Calculated properties

When an Au dopant on a Pt site in CuAu-type NiPt (substituted fraction x = 1/16) is calculated with PBEsol, the density of states N(E) averaged over approximately E_F ± 0.4 eV is 1.443 states/eV per atom, the electron spin polarization in an energy window around E_F is -37.43 %, the total magnetization of the cell is 15.66 μ_B and the maximum local spin moment is 0.676 μ_B.